DFT results

C54-titanium disilicide, at 8 GPa by r2SCAN meta-GGA => density of states within about 0.2 eV of the Fermi energy 0.327 states/eV per atom
bcc vanadium by DFT (PBEsol) => density of states within about 0.2 eV of the Fermi energy 1.714 states/eV per atom, average v_F 4.092 10⁵ m/s, temperature of fusion (T_fus) 2172 K [measured: melting point 2190 K]
WReSSe3, nanosheet, in-plane strain: +3%, biaxial by WC => density of states within about 0.2 eV of the Fermi energy 0.556 states/eV per atom, energy difference ΔE with respect to the unstrained lattice 19.15 meV/atom, mean in-plane 2D stress (positive = tensile) 2.981 N/m
TaOs2Al in #225 by DFT (PBEsol) => density of states within about 0.2 eV of the Fermi energy 0.056 states/eV per atom
EuZrO2Cl2 in #99 by DFT (PBEsol) (remark: doubtful) => density of states within about 0.2 eV of the Fermi energy 0.588 states/eV per atom, spin polarization near the Fermi level 77.07 %
Si4CSn3 in #6, uniaxial strain ∥ [010]: +1% by r2SCAN meta-GGA => density of states within about 0.2 eV of the Fermi energy 0.168 states/eV per atom, energy difference ΔE with respect to the unstrained lattice 0.766 meV/atom, σ (uniaxial, tension positive) 1.099 GPa
RuCoNiSi6 in #156, +1.5% (0001) biaxial strain by DFT-LDA => density of states within about 0.2 eV of the Fermi energy 0.385 states/eV per atom
B2 CuZr, uniaxial strain ∥ [110]: +1% by PBE+SOC => density of states within about 0.2 eV of the Fermi energy 1.388 states/eV per atom, average v_F 2.950 10⁵ m/s
ordered W0.5Mo0.5N in #164, using the TaMoN2 cell parameters by DFT (PBEsol) => density of states within about 0.2 eV of the Fermi energy 0.454 states/eV per atom, average v_F 7.140 10⁵ m/s
TiNbWC3 in #156 by DFT (PBEsol) => density of states within about 0.2 eV of the Fermi energy 0.367 states/eV per atom
praseodymium(III) oxide in #164 by DFT (PBEsol) => density of states within about 0.2 eV of the Fermi energy 2.181 states/eV per atom, spin polarization near the Fermi level 100 %, largest single-site spin moment (m_max) 1.857 Bohr magnetons
AuBNBr in #156, using the AuBNCl cell parameters by vdW-DF-cx (remark: doubtful) => density of states within about 0.2 eV of the Fermi energy 0.254 states/eV per atom
Ni2Cu3 in #12, -1.5% (001) biaxial strain by DFT-LDA (remark: doubtful: the average over energy may be far from the value at the Fermi level itself, and can even change the other way) => density of states within about 0.2 eV of the Fermi energy 0.743 states/eV per atom
In2Sb2Se3Te3 in #44, uniaxial strain ∥ [001]: -2% by r2SCAN meta-GGA (remark: doubtful) => density of states within about 0.2 eV of the Fermi energy 0.349 states/eV per atom
TaTi3Si4 in #6 by DFT (PBEsol) => density of states within about 0.2 eV of the Fermi energy 0.476 states/eV per atom
ZrTi2N3 in Immm, +0.5% biaxial strain in the (001) plane by r2SCAN meta-GGA => density of states within about 0.2 eV of the Fermi energy 0.417 states/eV per atom, energy difference ΔE with respect to the unstrained lattice 0.943 meV/atom, average in-plane normal stress (+ tensile, − compressive) 2.871 GPa
tantalum diselenide, nanosheet by DFT (PBE) => density of states within about 0.2 eV of the Fermi energy 0.595 states/eV per atom, in-plane ⟨Y_2D⟩ 76.65 N/m
PdAuSn8 in #21 by revPBE (remark: doubtful) => density of states within about 0.2 eV of the Fermi energy 0.437 states/eV per atom
ZrMoS4 in #10, at 8 GPa by optB88-vdW => density of states within about 0.2 eV of the Fermi energy 0.574 states/eV per atom
NaSb in #194 by PBE+D3(BJ) => density of states within about 0.2 eV of the Fermi energy 0.698 states/eV per atom
TaMoS3Se in #156 by LDA (VWN) => density of states within about 0.2 eV of the Fermi energy 0.417 states/eV per atom
Hf2Zr2NbN5 in Cm by DFT (PBEsol) => density of states within about 0.2 eV of the Fermi energy 0.266 states/eV per atom
Mn2P2S3Te3, sheet, +1% biaxial strain in its plane by PW91 => density of states within about 0.2 eV of the Fermi energy 0.348 states/eV per atom, spin polarization near the Fermi level 49.37 %, largest single-site spin moment (m_max) 4.069 Bohr magnetons
niobium by WC => density of states within about 0.2 eV of the Fermi energy 1.492 states/eV per atom, average v_F 5.689 10⁵ m/s
SnPbGe2 in #31, biaxially strained by -3% in the (001) plane, cell otherwise fixed by DFT (PBE) => density of states within about 0.2 eV of the Fermi energy 0.101 states/eV per atom, energy difference ΔE with respect to the unstrained lattice 16.63 meV/atom, average in-plane normal stress (+ tensile, − compressive) -3.020 GPa
CaLu2ZrCu4 in R-3m, +0.75% uniaxial strain along [0001] by PW91 => density of states within about 0.2 eV of the Fermi energy 0.754 states/eV per atom
rock-salt vanadium carbide in #225, at 3 GPa by DFT (PBEsol) => density of states within about 0.2 eV of the Fermi energy 0.543 states/eV per atom, average v_F 4.808 10⁵ m/s, G_H 226.6 GPa, E_Hill 555.5 GPa, stiffness matrix element C11 723.7 GPa, stiffness matrix element C12 144.6 GPa [measured: VC (Fm-3m) at ambient pressure: shear modulus 157 GPa (298 K), Young's modulus 422 GPa]
LaBr2, sheet, +1% biaxial strain in its plane by r2SCAN+D3(BJ) => density of states within about 0.2 eV of the Fermi energy 1.515 states/eV per atom
CoCu2 in #139, +2% (110) biaxial strain by DFT (PBE) => density of states within about 0.2 eV of the Fermi energy 0.776 states/eV per atom, average v_F 3.698 10⁵ m/s, spin polarization near the Fermi level -61.57 %, largest single-site spin moment (m_max) 1.693 Bohr magnetons
TiCu in #156 by DFT (PBE) => density of states within about 0.2 eV of the Fermi energy 0.932 states/eV per atom
ordered ReS1.5Se0.5 in #156 by optB88-vdW => density of states within about 0.2 eV of the Fermi energy 0.961 states/eV per atom, G_H 14.83 GPa, E_Hill 39.83 GPa, stiffness matrix element C11 66.93 GPa, stiffness matrix element C12 44.57 GPa, stiffness matrix element C13 24.44 GPa
TaMoS4, nanosheet by DFT (PBEsol) => density of states within about 0.2 eV of the Fermi energy 0.446 states/eV per atom